Computed values

BaSrScGaSnO3 (201) in P4/nmm, #129 by r²SCAN -> workfunction 2.66 eV
Sr4Be4Ge19 (100) in I-43m, #217 by r²SCAN -> workfunction 3.97 eV
BaNi5Ga3 (001) in P4/mmm, #123, no spin by r²SCAN -> workfunction 1.51 eV
Ni2Si in P-3m1, (0001) surface, no spin by r²SCAN -> workfunction 4.66 eV; vs observed: Ni2Si (Pnma): work function = 4.9 eV
Ta4PdPb (001) in P4/nmm, #129 by r2SCAN+rVV10 -> workfunction 4.37 eV
LaCu3 (10-14) in R-3m, #166 by r2SCAN+rVV10 -> workfunction 3.08 eV
EuAl3 (10-12) in P63/mmc, #194 by r²SCAN -> workfunction 3.18 eV
Ir5Si4 (110) in P21/m, #11 by r²SCAN -> workfunction 4.85 eV
Sn2Se3 (001) in C2/m, #12 by r2SCAN+rVV10 -> workfunction 4.92 eV
NiGaGe (11-20) in R-3m, #166, no spin by r²SCAN -> workfunction 4.72 eV
Ta2WB2 (201) in P4/mbm, #127 by r²SCAN -> workfunction 4.60 eV
HfTi2SbN2 (10-12) in P63/mmc, #194 by GGA-PBEsol -> workfunction 3.40 eV
TaSe3 (10-2) in P21/m, #11 by r2SCAN+D4 -> workfunction 5.31 eV
LiBaN (101) in P42/mmc, #131 by r²SCAN -> workfunction 2.28 eV
Nb3W2Si3C (10-10) in P63/mcm, #193 by r²SCAN -> workfunction 4.81 eV
ScTi2Mo2Tc2 in R-3m, (02-21) surface by r²SCAN -> workfunction 3.58 eV